With CCSD(T)//ωB97X-D3(BJ), we obtain for dissociative electron ionisation of an isolated NbO(OH) molecule into Nb(OH)⁺, atomic oxygen and 2 outgoing electrons (remark: not checked against measurements; some of this molecule's thresholds have a large triples correction) a thermodynamic threshold energy at 0 K of 14.11 eV.
Calculations on an O atom (bonded to 2 In and 1 Ga at 1.83 to 2.18 Å) in amorphous In-Ga-O with In:Ga = 3:1 (sample 4, generated by quenching, no defect introduced) with r²SCAN with semicore states (remark: such values missed their lab check; a learned potential made the glass) yield a ¹⁷O quadrupolar coupling constant C_Q of 3.39 MHz.